First-principles data

## hexagonal HfTa₂Nb₃N₆ in P6̄m2, no. 187
r²SCAN+SOC results
mean atomic volume: 10.8 Å³ per atom

## orthorhombic Tl₂GeClBr₃ in Immm, no. 71
rev-vdW-DF2 results
remark: without LO-TO splitting
highest phonon wavenumber at q = 0 (without LO–TO splitting): 122 cm^-1

## CuAsS in Pmn21
LDA results
calculated energy gap: 0.00 eV

## Na2LiRhH6 in Fm-3m
r²SCAN results
m_e*: 0.67 m_e

## orthorhombic Al₃BPAsSb₂ in Amm2, no. 38
PET-OMAD-S (machine-learned potential) results
remark: doubtful: the cell is unstable against strain in DFT
θ_D from elastic constants: 328.1 K

## Rh3Mg2In in P4/mmm
rev-vdW-DF2 results
remark: doubtful: it includes the strain energy of another functional's geometry
formation enthalpy: -0.46 eV per atom

## Au4BrCl3 in Amm2
r²SCAN results
direction-averaged hole mass m_h (harmonic mean): 0.317 m_e

## hexagonal Ni₃Si in P6₃/mmc, no. 194
r²SCAN-L results
formation enthalpy: -0.36 eV per atom
lab value: Ni3Si (Pm-3m): formation enthalpy = -149.1 kJ/mol, or -0.3863 eV/atom (298 K)